When inward diffusion of O at the stepped Rh(211) surface (the most weakly bound atom of an adsorbed layer of 9.9 O atoms/nm² (7 per cell), with the others left on the surface, from its most stable site on the surface to that up to 2.15 Å deep) is calculated with BEEF-vdW on rescaled rev-vdW-DF2 geometries (remark: not checked against measurements; the saddle leads to a state with another adatom moved), the overall barrier (without zero-point energy) is 1.18 eV.
When the ligand transfer F* + Al(C2H5)3 → C2H5* + AlF(C2H5)2, which hands C2H5 to a top Al atom (originally bonded to 5 F) on α-AlF3(01-12) at the pentacoordinated surface site (1.92 nm² supercell) is calculated with rev-vdW-DF2//r²SCAN+rVV10 (remark: r2SCAN+rVV10 missed its lab check on barriers; a higher saddle may lie on the way; a lower path may exist; a more strongly bound state lies off this path; the product has a lower form), the overall barrier (largest rise from any state to a later one, desorption included) is 2.85 eV.